According to DFT (LDA), BaThO3 (Pnma) has a magnetic moment of 0.0 μB/atom. At the PBE0 level, Lu4V3ReO14 (R-3m) shows a theoretical bandgap energy of 1.9 eV. According to DFT-r2SCAN, Na₃Fe₂O₃N (P2₁) has a magnetic moment of 0.0 μB/atom. At the DFT-r2SCAN level, LaIn₂ (P6/mmm) shows a D_calc of 7.21 g cm⁻³, an E_hull (compound itself excluded from the hull) of 16 meV/atom, an energy of cohesion of 3.56 eV atom⁻¹ and a DOS at E_F of 0.55 per eV per atom.